DFT results

Task: estimate the r2SCAN+rVV10 result for U8TiSb8Te7 (I4mm).
Answer: volume 28.9 Å³/atom

Q: What does DFT (r2SCAN) give for Li2ZnSnS4 (I-4)?
A: The energy of formation is -1.05 eV/atom.

Task: estimate the DFT (r2SCAN) result for a (10-10) slab of NiCuBi2 (P-3m1) (ISPIN = 1).
Answer: surface energy 0.65 J/m2

Task: estimate the RPBE result for a (110) slab of TaW7 (Im-3m).
Answer: adsorption energy of O by RPBE -1.691 eV